Simulation summary

formula & symmetry & case & functional & shortest Ta–Ta distance [Å] & minimum interatomic distance r$_{min}$ for Ta-Al pairs [Å] & shortest Al–Al distance [Å] \\
\hline
Al$_{3}$Ta & I4/mmm, no. 139 & randomly distributed Al_Ta substitutional defects, D022 structure, 6.2 per 100 lattice sites, or 25% of the Ta sites & DFT-PBEsol & 3.74 & 2.67 & 2.68 \\